Calculations on MgY2ScN [P4/mmm] with DFT (r2SCAN) yield a near-Fermi-level density of states (DOS, window half-width ≈ 0.2 eV) of 0.571 states/eV per atom, a free-carrier plasma energy averaged over all directions of 2.428 eV, an unscreened plasma energy in the basal plane of 2.364 eV, an intraband plasma energy for polarisation parallel to the c axis of 2.550 eV, a direction-averaged ρλ of 25.26 10⁻¹⁶ Ω m² and a resistivity–mean free path product in the basal plane of 25.39 10⁻¹⁶ Ω m².
Calculations on YNi3Mn2 intermetallic [P6/mmm, hexagonal] with hybrid DFT (HSE06) yield a near-Fermi-level density of states (DOS, window half-width ≈ 0.2 eV) of 0.281 states/eV per atom, a spin polarization near the Fermi level of 15.65 % and a maximum spin magnetic moment on a single atom of 4.013 Bohr magnetons.
With WC, we obtain for Cu3Au-type Ni3Pt a near-Fermi-level density of states (DOS, window half-width ≈ 0.2 eV) of 1.614 states/eV per atom, a mean Fermi speed of 2.580 10⁵ m/s, a spin polarization near the Fermi level of -63.81 % and a maximum spin magnetic moment on a single atom of 0.671 Bohr magnetons.
Calculations on epsilon-nickel nitride with hybrid DFT (HSE06) yield a near-Fermi-level density of states (DOS, window half-width ≈ 0.2 eV) of 0.333 states/eV per atom.
Calculations on BIn3N2P2 [P-4m2, tetragonal] (+1.5% biaxial strain in the (001) plane, other dimensions held) with hybrid DFT (HSE06) yield a near-Fermi-level density of states (DOS, window half-width ≈ 0.2 eV) of 0.052 states/eV per atom, an E(ε) − E(0) of 5.790 meV per atom and an average in-plane normal stress (+ tensile, − compressive) of 3.623 GPa.
With DFT (PBEsol), we obtain for WMoGa intermetallic [I4mm, tetragonal] (on the lattice of TaMoGa) a near-Fermi-level density of states (DOS, window half-width ≈ 0.2 eV) of 0.845 states/eV per atom, a mean Fermi speed of 3.475 10⁵ m/s, a free-carrier plasma energy averaged over all directions of 5.018 eV, an unscreened plasma energy in the basal plane of 4.527 eV, an intraband plasma energy for polarisation parallel to the c axis of 5.877 eV and a direction-averaged ρλ of 9.334 10⁻¹⁶ Ω m².
With rSCAN, we obtain for MgAg4Sn intermetallic [F-43m, cubic] a near-Fermi-level density of states (DOS, window half-width ≈ 0.2 eV) of 0.165 states/eV per atom.
With DFT (PBEsol), we obtain for BaSrGaGe (barium strontium gallium germanide) [Amm2, orthorhombic] a near-Fermi-level density of states (DOS, window half-width ≈ 0.2 eV) of 0.584 states/eV per atom, a mean Fermi speed of 2.582 10⁵ m/s, a Hill shear modulus of 20.09 GPa, a Young's modulus (Voigt–Reuss–Hill average) of 49.54 GPa, a free-carrier plasma energy averaged over all directions of 1.939 eV and a direction-averaged ρλ of 40.66 10⁻¹⁶ Ω m².